We ran PBEsol on Pb substituting for Au (next to 9 Au and 3 Sn) in Au5Sn [R32] (1 in 20) (remark: doubtful) and found that its near-Fermi-level density of states (DOS, window half-width ≈ 0.4 eV) is 0.292 states/eV per atom. When a Vac_Ag[0] center (7-fold site) in orthorhombic Sr₇Pd₂Ag₂ [Imm2, orthorhombic] (33-atom cell, from the pure elements) is calculated with PBEsol, the E_f is 0.42 eV. We ran HSE06 on the (11-20) surface of CuAlSe2 [R3m] (9.9 Å film) and found that its calculated smallest valence-to-conduction band gap at the same k-point is 1.529 eV. In the lab, bulk CuAlSe2 (chalcopyrite, I-42d) shows a band gap of 2.7 eV (298 K). When RhSeSO8 [Cm] is calculated with vdW-DF (remark: doubtful: it includes the strain energy of another functional's geometry), the alloy formation enthalpy from the C2/m parent compounds RhS₂O₈ and RhSe₂O₈ is 0.556 meV per atom. We ran rVV10 on SnWMoS6 [Cm] (remark: doubtful: the gap is so narrow that the bands may be inverted) and found that its m_h* (harmonic average over directions) is 0.698 m₀. We ran r2SCAN+SOC on a (010)-oriented orthorhombic Y₂PtSi surface [Amm2, orthorhombic] (7.9 Å film) and found that its workfunction is 3.36 eV. When a Vac_Cu[0] center in triclinic KCu₂BiCl₆ [P-1, triclinic] (30-atom cell, from the pure elements) is calculated with PBEsol+D3 (remark: doubtful: it includes the strain energy of another functional's geometry), the E_f is 0.03 eV. We ran rVV10 on a Vac_Nb[0] center (site 3 of 3) in hexagonal Nb₂SSe₃ [P-6m2, hexagonal] (36-atom cell) (remark: doubtful: the cells may differ in a second way, such as a distortion that only some of them made, so their differences needn't come from the stated change) and found that its near-Fermi-level density of states (DOS, window half-width ≈ 0.4 eV) is 0.756 states/eV per atom. We ran PBEsol on Hf substituting for V in MnBiVO5 [P1] (1 in 4) and found that its net magnetic moment of the simulation cell (spin only) is 1 Bohr magnetons and its maximum site-projected spin moment is 3.985 Bohr magnetons. When a Sn_Ga center (site 2 of 2) in tetragonal Ga₃BP₄ [P-4m2, tetragonal] (1 in 12) is calculated with optB88-vdW (remark: doubtful), the calculated largest spacing between adjacent energy levels near the Fermi level is 0.829 eV. When an Al_Zn center in tetragonal MnZnGa₂ [P4/mmm, tetragonal] (1 in 8) is calculated with r2SCAN, the lattice parameter along the a axis is 3.924 Å, the unit-cell edge length c is 3.835 Å, the average of the 12 shortest interatomic distances from the doping site is 2.764 Å and the per-atom volume change ΔV/V_0 is 0.362 %. We ran r2SCAN on tetragonal In₂AsSb [P4/nmm, tetragonal] and found that its near-Fermi-level density of states (DOS, window half-width ≈ 0.4 eV) is 0.357 states/eV per atom. We ran WC on rhombohedral LaLuO₃ [R-3, rhombohedral] and found that its calculated E_gap is 3.72 eV. As measured, LaLuO3 (perovskite, Pnma) has an optical gap of 5.6 eV. When cubic RhAsSe [P2₁3, cubic] is calculated with PBEsol, the formation energy per atom is -0.62 eV/atom. We ran PBEsol on the (100) surface of Cr8N [P42/mnm] (8.2 Å film) and found that its workfunction is 4.87 eV. When a thin film exposing the (110) face of NbPd₂ (about 9 Å thick, with Ti for the outermost Nb) is calculated with vdW-DF3-opt1, the near-Fermi-level density of states (DOS, window half-width ≈ 0.2 eV) is 0.740 states/eV per atom. When a (001)-oriented monoclinic AgInSn₃ surface [C2/m, monoclinic] (11.6 Å film) is calculated with HSE06, the calculated E_gap is 0.00 eV. We ran LDA on a Vac_Mg[0] center in tetragonal SrMg₂H₆ [P4/mmm, tetragonal] (72-atom cell) (remark: doubtful: the moment doesn't fit the electron count, so bands are partly filled on this k-mesh) and found that its net magnetic moment of the simulation cell (spin only) is 0.865 Bohr magnetons and its maximum site-projected spin moment is 0.259 Bohr magnetons. We ran PBEsol on tetragonal Ti₂CuH₂ [I4/mmm, tetragonal] and found that its bulk elastic modulus is 149 GPa. When a Sn_Ga center (10-fold site) in orthorhombic La₃Ga₃Al₈ [Immm, orthorhombic] (1 in 9) is calculated with LDA, the near-Fermi-level density of states (DOS, window half-width ≈ 0.4 eV) is 0.359 states/eV per atom. When a Bi_Ru center (site 1 of 2) in orthorhombic Ba₄Ru₃O₁₀ [Cmce, orthorhombic] (1 in 6) is calculated with r2SCAN+rVV10, the near-Fermi-level density of states (DOS, window half-width ≈ 0.4 eV) is 0.255 states/eV per atom, the spin polarization ratio near the Fermi energy is -66.70 %, the net magnetic moment of the simulation cell (spin only) is 8.995 Bohr magnetons and the maximum site-projected spin moment is 1.441 Bohr magnetons. We ran r2SCAN+SOC on a (100)-oriented tetragonal Nb₃Si₂ surface [P4/mbm, tetragonal] (16.8 Å film) (remark: doubtful: it includes the strain energy of another functional's geometry) and found that its surface energy is 2.57 J/m2. When a (11-20)-oriented rhombohedral ScZrN₂ surface [R-3m, rhombohedral] (4.8 Å film) is calculated with r2SCAN, the near-Fermi-level density of states (DOS, window half-width ≈ 0.2 eV) is 0.433 states/eV per atom. We ran PBEsol on a (001)-oriented monoclinic K₂PuCl₆ surface [C2/m, monoclinic] (12.0 Å film) and found that its net magnetization is 0.44 Bohr magnetons per atom.